DFT results

crystal	system	theory	remark	band shift ΔE in cation layer 7 (defective minus pristine, Fermi levels aligned) [eV]	band shift ΔE in cation layer 8 (defective minus pristine, Fermi levels aligned) [eV]
CoSi2(001)/Pca2_1-HfO2(001)/CoSi2(001) junction in short circuit with Co termination of both electrodes	8 cation planes thick, fluorite-type CoSi2 strained to fit the film, abrupt single-domain model, polarization counted from cubic fluorite, polarized from bottom to top, with one O moved from the film's outermost layer into the electrode at the top interface, one per 52 Å², neutral cell, planes counted from the interface that the polarization points away from	r2SCAN+rVV10	not checked against measurements; the electrode is strained by up to 5.6%	-0.11	0.03
(001)-oriented polar orthorhombic HfO2 (space group Pca2_1) between short-circuited (110)-oriented rhodium electrodes	8 cation planes thick, fcc Rh strained to fit the film, abrupt single-domain model, polarization counted from cubic fluorite, polarized from bottom to top, with one O moved from the film's outermost layer into the electrode at the top interface, one per 79 Å², neutral cell, planes counted from the interface that the polarization points away from	r2SCAN+rVV10	not checked against measurements	-0.28	-0.15
short-circuited metal-insulator-metal stack (metal: Al(111), insulator: wurtzite Al0.67Sc0.33N(0001))	8 cation planes thick, ordered alloy with zigzag chains of the rarer cation, fcc Al strained to fit the film, abrupt single-domain model, polarized from bottom to top, with one N moved from the film's outermost layer into the electrode at the top interface, one per 55 Å², neutral cell, planes counted from the interface that the polarization points away from	r2SCAN+rVV10	not checked against measurements; an electrode reconstructed	-0.20	-0.12